Crystal  System  Theory  Remark  Electronic energy of the reactant complex relative to the isolated reactants [kJ mol⁻¹]  E<sub>el</sub>(TS1, Ge-O formation) − E<sub>el</sub>(separated reactants) [kJ mol⁻¹]  First-intermediate (adduct) electronic energy relative to the free reactants [kJ mol⁻¹]  E<sub>el</sub>(TS2, 2 H transfers) − E<sub>el</sub>(separated reactants) [kJ mol⁻¹]  Electronic energy of the addition intermediate Int2 relative to the separated-reactant asymptote [kJ mol⁻¹]  Electronic energy of transition state 3, in which Ge-O breaks and 2 H are transferred, measured from the separated reactants [kJ mol⁻¹]
neutral Ge–O bond hydrolysis in Ge(OH)<sub>3</sub>–OGe(OH)<sub>3</sub> (GeO<sub>2</sub> cluster model) in water  associative pathway in pure water, 2 extra explicit H2O  ωB97M-V/SMD//B3LYP-D4  this method missed its lab check  -64.4  -35.7  -46.7  -12.6  -18.2  -8.3